K3Ag3Sb2 [R-3m] was studied in r2SCAN+rVV10, where its net moment equals 0.00 μB per atom.
KLuMo<sub>2</sub>O<sub>8</sub> [P-3m1] was studied in r²SCAN, where its net moment equals 0.00 μB per atom.
CMo<sub>2</sub>Si<sub>3</sub>Ti<sub>3</sub> [P6<sub>3</sub>/mcm] was studied in r²SCAN, where its net moment equals 0.00 μB per atom.
Within r2SCAN+rVV10, BeF<sub>2</sub> [I-43m] is found to have a net moment of 0.00 μB per atom.
BiF<sub>6</sub>Xe<sub>2</sub>Y [Fm-3m] was studied in r²SCAN, where its net moment equals 0.00 μB per atom.
NaHSe [Pmn21] was studied in PBEsol, where its net moment equals 0.00 μB per atom.
Within r2SCAN+rVV10, AlCScTi<sub>2</sub> [P4/mbm] is found to have a net moment of 0.00 μB per atom.
Bi4SnS7 [P-3m1] was studied in r2SCAN+rVV10, where its net moment equals 0.00 μB per atom.